Computed values

Within DFT-PBEsol, ordered Mg₀.₇₅Cd₀.₂₅O in No. 8 (at 2 GPa) is found to have a theoretical E_gap of 1.37 eV.
Measurements on unstrained MgO (magnesia, Fm-3m) find a band gap of 7.8 eV. zinc blende magnesium oxide (on the lattice of ZnO) was studied in DFT-PBE, where its theoretical E_gap equals 3.67 eV.
Experimentally, unstrained SnSe (Pnma) has a band gap of 0.9 eV (approximate). α-tin selenide in No. 62 (+2.4% biaxial strain in the (100) plane) was studied in PBE0@PBE (remark: doubtful: the step to a band edge, which was taken from another method's bands, may not hold here), where its theoretical E_gap equals 1.77 eV.
Experiment gives KTa0.5Nb0.5O3 (alloy) a band gap of 3.6 eV. ordered KTa₀.₅Nb₀.₅O₃ in No. 123 was studied in DFT-PBEsol, where its theoretical E_gap equals 1.56 eV.
In₄NSb₃ in No. 156 was studied in DFT-PBE, where its theoretical E_gap equals 0.00 eV.
When Si3N4 (amorphous) is measured, the band gap is 5.0 eV (298 K). willemite-II silicon nitride was studied in WC, where its theoretical E_gap equals 3.87 eV.
Within HSE06@PBE, a two-dimensional (2D) nanosheet of molybdenum diselenide (MoSe₂) (-0.5% biaxial strain in its plane) is found to have a theoretical E_gap of 1.99 eV.
InAlO3 in P63/mmc was studied in DFT (r2SCAN), where its theoretical E_gap equals 3.04 eV.